the reaction AlI2* + CuCl* → AlClI2* + Cu* on Al/Cu-terminated η2-CuAl(001) (axes b < c < a) by rev-vdW-DF2 (remark: this method puts whole depositions too far uphill) → ΔrE for separately adsorbed species 0.15 eV
amorphous SiOCN with 11% H (modelled as Si40O40N18C10H14), reaction Si-N + HBr → Si-Br + H-N of one molecule with one Si-N bond, lowest found in a search over such bonds by r²SCAN+rVV10 (remark: this method missed its lab check on reaction energies; the glass is a bond-switching model) → reaction energy ΔE referenced to the isolated molecule and the bare glass, negative if favorable -0.98 eV
the reaction CH2CH2NCH2* → C2H4* + CH2N* on Al-terminated Ni2Al3(10-11) by RPBE//rev-vdW-DF2 (remark: not checked against measurements) → ΔrE for separately adsorbed species -0.90 eV
methyl-terminated OSG (SiCOH) with Me/Si ≈ 0.33 (Si30C10O55H30 cell), reaction Si-CH3 + CH3OH → Si-OCH3 + CH4 of one molecule with one Si-CH3 bond, 3 typical bonds, averaged by PBE0-D3(BJ) on r²SCAN+rVV10 geometries (remark: the same calculation in r2SCAN+rVV10 missed its lab check on reaction energies; the glass is a bond-switching model) → energy change on reaction (starting from the free gas and the empty glass, by-product lost to the gas phase, negative if energetically favoured) -1.15 eV
the reaction Zr(CH3CH(CH2)CH3)Cl3* → ZrCl3* + CH3CH(CH2)CH3* on Al-terminated D023-ZrAl3(110) by rev-vdW-DF2 (remark: this method puts whole depositions too far uphill) → ΔrE for separately adsorbed species 0.39 eV
the reaction SiH2Br2* → SiHBr2* + H* on Si-terminated Mo5Si3(110) by optB88-vdW//rev-vdW-DF2 (remark: not checked against measurements) → ΔrE for separately adsorbed species -0.85 eV
otherwise bare InN(10-10), reaction OH* + H* → O* + H2(g) (elimination from an adsorbed fragment; the group's H leaves with the other site's H) at two bonded surface atoms (In-OH and N-H), in-plane supercell area 1.61 nm² by rev-vdW-DF2//r²SCAN+rVV10 (remark: not checked against measurements; the surface rearranged as it relaxed) → reaction energy to infinitely separated products (best site among those sampled) 4.04 eV
elementary step cyclo[CH(SiCl3)CHCHCHCH]* → cyclo[CH(SiCl2)CHCHCHCH]* + Cl* on Si-terminated HfSi (210), axes b < c < a by optB88-vdW//rev-vdW-DF2 (remark: not checked against measurements) → ΔrE for separately adsorbed species -2.08 eV
loss of one Cl atom from adsorbed SiHCl to the Co/Si-terminated CoSi2(110) surface, leaving SiH* and Cl* by rev-vdW-DF2 (remark: not checked against measurements) → ΔrE for separately adsorbed species -0.40 eV
surface step Pt(CH2CHCH2)* + O* → Pt* + CH2CH(CH2)O* on the Pt(111) surface by r²SCAN+rVV10//rev-vdW-DF2 (remark: this method puts whole depositions too far uphill) → ΔrE for separately adsorbed species 0.69 eV
surface reaction CH3CH2I_ads → CH2CH2I_ads + H_ads on Mo(110) with 3.6 × 10¹⁴ cm⁻² of preadsorbed PF3, slab cell with a surface area of 1.12 nm² by optB88-vdW//rev-vdW-DF2 (remark: not checked against measurements) → ΔrE for separately adsorbed species -0.25 eV
loss of one H atom from adsorbed CH3CH to the Hf/N-terminated HfN(100) surface, leaving CH2CH* and H* by RPBE//rev-vdW-DF2 (remark: not checked against measurements) → ΔrE for separately adsorbed species -0.17 eV
amorphous-phase Al2SiO5, reaction Si-O + H2 → Si-H + H-O of one molecule with one Si-O bond, for one representative 1.61 Å Si–O bond, attacked Si coordinated by 4 O, leaving O by 2 Si, Si–O–Si angle 144° by rev-vdW-DF2 on r²SCAN+rVV10 geometries (remark: the same calculation in r2SCAN+rVV10 missed its lab check on reaction energies; a learned potential made the glass; the search is unsure in glasses with a metal) → reaction energy ΔE referenced to the isolated molecule and the bare glass, negative if favorable 1.37 eV
reaction SiH2I2* → SiH2I* + I* on Si-terminated MnP-type RhSi(011) (axes b < a < c) precovered with 12.6 Si per nm², slab cell with a surface area of 1.58 nm² by rev-vdW-DF2 (remark: not checked against measurements; the search may have missed a lower arrangement of the layer) → ΔrE for separately adsorbed species -0.99 eV
amorphous GeS2, reaction S-S + H2O → S-OH + H-S of one molecule with one S-S bond, mean over 3 typical bonds by r²SCAN on r²SCAN+rVV10 geometries (remark: the same calculation in r2SCAN+rVV10 missed its lab check on reaction energies; a learned potential made the glass; many such bonds gave no path) → reaction energy ΔE referenced to the isolated molecule and the bare glass, negative if favorable 0.85 eV
surface reaction CHCHC* → CHC* + CH* on θ-phase CuAl2(101) (Al/Cu termination) by rev-vdW-DF2 (remark: not checked against measurements) → ΔrE for separately adsorbed species 0.99 eV